Computed values

According to PBEsol, Hg2InGa4 [C2/m] has a D_calc of 9.022 g/cm^3, a nearest-neighbor distance averaged over all atoms of 2.811 Å, a unit-cell parameter a of 10.37 Å, a unit cell dimension b of 5.407 Å, a unit-cell edge length c of 6.608 Å and a β (conventional cell) of 127.8 degrees.
According to HSE06+BSE, tetragonal CuScS2 [P-4m2, #115] has a median of the optical transition energies of 4.542 eV.
According to PBEsol, hexagonal LaGdNi4Ga2 [P-6m2, #187] (at 12 gigapascals) has a relative change in volume ΔV/V0 of -10.22 %.
According to vdW-DF3-opt1, 1T-TiSe2 [P-3m1] (+0.75% uniaxial strain along [1-100]) has a DOS within ~0.2 eV of EF of 0.311 states/eV per atom and an average vF of 3.379 10⁵ m/s.
According to r2SCAN, trigonal BaTiRuO6 [P-31m, #162] (at 1.5 gigapascals) has a volume per atom of 14.4 A^3/atom.
At the HSE06+D3 level, monoclinic C7H6N2 [P21, #4] (at 0.5 gigapascals) shows a conduction-band effective mass of 2.72 m₀.
According to PBEsol, monoclinic CuSnGeO5 [C2/c, #15] has a magnetization M of 0.12 Bohr magnetons per atom.
At the r2SCAN level, velikite (Cu2HgSnS4) (under uniaxial strain of -4.5% in the [100] direction) shows a unit-cell edge length c of 11.13 Å, a D_calc of 5.640 g/cm^3, a nearest-neighbor distance averaged over all atoms of 2.351 Å, a minimum first-shell distance around Cu of 2.301 Å, a largest Cu–ligand distance in the first coordination shell of 2.301 Å and a mean transverse normal strain of 1.868 %. As measured, unstrained Cu2HgSnS4 (tetragonal, I-42m) has c = 10.882 Å and a density of 5.56 g/cm³ (experimental density).
At the optB88-vdW level, CrV2WN4 [P-6m2] (+3% uniaxial strain along [0001], other dimensions held) shows a calculated energy band gap of 0.00 eV.
At the PBEsol+DMFT level, tetragonal AlRuNi2C [P4/mmm, #123] shows a max. long-lived d moment (PM state) of 0.111 μB, a largest instantaneous d-shell magnetic moment of 1.487 μB and a ratio of the quasiparticle effective mass to the band mass of 1.217.
According to vdW-DF-C09, InFeIr2 [Fm-3m] has a magnetization M of 1.07 Bohr magnetons per atom.
At the HSE06+BSE level, double perovskite Ba2MgUO6 (biaxially strained by +1% in the (111) plane) (remark: doubtful) shows a binding energy E_bind of the lowest momentum-direct exciton of 1.614 eV.